Simulation summary

r²SCAN gives C in an interstitial position (C(i)) in AlN (defect charge of +2) (remark: such values missed their lab check, which had only other elements) an initial-state Al 2p binding-energy shift from the perfect crystal (one atom 1.9 Å from the defect's centre) of 1.14 eV, an initial-state Al 2p binding-energy shift from the perfect crystal (one atom 2.5 Å from the defect's centre) of 1.63 eV, an initial-state Al 2p binding-energy shift from the perfect crystal (mean over 2 atoms 2.6 Å from the defect's centre) of 1.62 eV and an initial-state Al 2p binding-energy shift from the perfect crystal (one atom 3.3 Å from the defect's centre) of 0.82 eV. r²SCAN gives the vacancy-C pair (V(O)–C(O)) in alpha-Al2O3 (defect charge of 0) (remark: such values missed their lab check, which had only other elements) an initial-state Al 2p binding-energy shift from the perfect crystal (one atom 1.7 Å from the defect's centre, the lower in value of 2 sorts there) of -1.12 eV, an initial-state Al 2p binding-energy shift from the perfect crystal (one atom 1.7 Å from the defect's centre, the higher in value of 2 sorts there) of -0.98 eV, an initial-state Al 2p binding-energy shift from the perfect crystal (one atom 2.2 Å from the defect's centre) of 0.51 eV, an initial-state Al 2p binding-energy shift from the perfect crystal (one atom 2.4 Å from the defect's centre) of -1.10 eV, an initial-state Al 2p binding-energy shift from the perfect crystal (one atom 3.0 Å from the defect's centre, the lower in value of 2 sorts there) of -0.34 eV and an initial-state Al 2p binding-energy shift from the perfect crystal (one atom 3.0 Å from the defect's centre, the higher in value of 2 sorts there) of 0.54 eV.